| Compound | Symmetry | System | Functional | Result |
|---|---|---|---|---|
| Ga4CaO7 | C2/c | +2.4% [100] uniaxial strain, lateral dimensions fixed | SCAN+rVV10 | calculated direct band gap 3.017 eV |
| IrLiS2 | P-3m1 | - | HISS | calculated direct band gap 3.079 eV; hole effective mass (harmonic mean over directions) 0.848 m₀; G_VRH 48.21 GPa; polycrystalline Young's modulus (Hill) 122.0 GPa; c11 229.7 GPa; c12 70.24 GPa |
| Pb3ZnSe3Te | Pmm2 | - | MN12-SX | calculated direct band gap 0.804 eV |
| C6H5N3OS | P21 | - | HSE06+D3(BJ) | calculated direct band gap 3.555 eV |
| C10H10F6IN2P | C2/m | - | RS-DDH | calculated direct band gap 6.521 eV |
| C8H18N2S4 | C2/m | - | DFT-PBEsol | calculated direct band gap 1.991 eV |
| Cu4BeZnGe2Se6Te2 | Pm | -0.8% biaxial strain in the (001) plane | DFT-HSE06 | calculated direct band gap 0.508 eV |
| MgAsF5 | Immm | - | r²SCANh | calculated direct band gap 4.073 eV |
| ordered HfS0.4Se1.2Te0.4 | P3m1 | +2.4% biaxial strain in (0001), no Poisson relaxation | HSE06+D3(BJ) | calculated direct band gap 0.918 eV |
| Li2SiS2Se | Imm2 | - | DFT-HSE06 | calculated direct band gap 3.038 eV |
| ordered Mg0.2Hg0.8S0.2Te0.8 | I-4m2 | - | B3PW91 | calculated direct band gap 0.742 eV |
| Ga3As2Sb | P31m | - | DFT-HSE06 | calculated direct band gap 0.442 eV |